First-principles data

According to r2SCAN, rhombohedral Mg2CdZnS4 (space group R3m) (remark: without LO-TO splitting) has an ω_max(Γ) of 376 cm-1.
At the HSE06 level, hexagonal NbNi5 (space group P-62m) (remark: without LO-TO splitting) shows an ω_max(Γ) of 291 cm-1.
At the r2SCAN level, tetragonal YLuPSbO8 (space group I-4m2) (lattice parameters set to YLuPAsO8 values) (remark: without LO-TO splitting) shows an ω_max(Γ) of 1083 cm-1.
According to CHGNet 0.3.0 (machine-learned potential), orthorhombic Tl3H2F (space group Immm) (P = 1.5 GPa) (remark: without LO-TO splitting) has an ω_max(Γ) of 659 cm-1.